Calculated properties

| crystal | space group | functional | Cu 3d PDOS at EF (states/eV/Cu atom) | Mn 3d PDOS at EF (states/eV/Mn atom) | Te 5s PDOS at EF (states/eV/Te atom) | Te 5p PDOS at EF (states/eV/Te atom) |
|---|---|---|---|---|---|---|
| CuMnTe3 | P-1, no. 2 | r2SCAN meta-GGA | 0.26 | 0.35 | 0.018 | 0.65 |